First-principles data

- W₂SeO₅ [I4/mmm]: PBEsol enthalpy of formation -1.64 eV/atom
- La₂PdSi₃ [Pmm2], ε_biax = +3% in the (001) plane: PBEsol electronic density of states near the Fermi level (within about 0.2 eV) 0.448 states/eV per atom, strain energy per atom 18.65 meV/atom, mean in-plane stress (negative in compression) 4.494 GPa
- SrSbNO₂ [Ima2]: PBEsol average volume per atom 13.2 A^3/atom
- GaAl₄N₂P₃ [I4̄m2]: PBEsol enthalpy of formation -0.65 eV/atom